Computed values

r2SCAN on r2SCAN+rVV10 geometries predicts that a surface Ir atom (bonded to 9 Ir, and to Ti of the adsorbate; 0.1 Å above the adsorbate-free surface's top heavy atom; one of 2 alike) beside the adsorbed product of the step Ti(NMe2)3* → Ti(NMe2)2* + NMe2* (earlier: Ti(NMe2)4 dissociates at its bond to NMe2) on Ir(111) (clean surface) (coverage 0.98 per nm²) (remark: the product may have lower forms) has an Ir Bader charge (ground state) of -0.37 e, a Bader charge on core-ionised Ir, counting the hole's positive charge of -0.49 e and a range (max − min) of Ir 4f7/2 shifts over like atoms in the initial-state approximation of 0.08 eV. PBEsol on HSE06 geometries predicts that the Sc_Hf–La_Zr pair in HZO (HfZrO4) in Pc (polar orthorhombic phase, Hf and Zr in alternate (001) planes, charge -1, spin 1/2, about C1 symmetry, nucleus: Sc with 7 O at 2.03 to 2.40 Å, part of the defect, 2.09 Å from the atom with the most spin) (remark: transition-metal guests' couplings missed their lab check; this charge is never the stable one) has an isotropic component of the ⁴⁵Sc hyperfine interaction of -9.74 MHz and an axial ⁴⁵Sc HFC parameter b (A_∥ = A_iso + 2b) of 0.91 MHz. r2SCAN on HSE06 geometries gives the V_Si–S_O pair in α-quartz silicon dioxide in P3221 (charge -1, spin 1/2, about C1 symmetry, nucleus: Si with 4 O at 1.58 to 1.65 Å, 3.23 Å from the atom with the most spin) (remark: this charge is never the stable one) a spin density integrated over the atom's Voronoi cell of 0.011 electrons. rev-vdW-DF2 gives acac release from surface-bound Al(C2H5)(acac) on Al-terminated Ni2Al3(10-11), with both fragments remaining adsorbed (acac: acetylacetonate) (remark: this method puts whole depositions too far uphill) a ΔE_r (each adsorbed species calculated separately) of 0.24 eV.